First-principles data

DD-PBE0 on HSE06 geometries gives Ge on Al's site next to a vacancy of Al in alpha-Al2O3 (R-3c) (charge +1, spin 3/2, about C3 symmetry) (remark: a state with opposed spins is lower; the ground state is unsure) an integrated spin density summed over all Al sites of -0.04 electrons, an integrated spin density summed over all Ge sites of 0.00 electrons and an integrated spin density summed over all O sites of 3.04 electrons.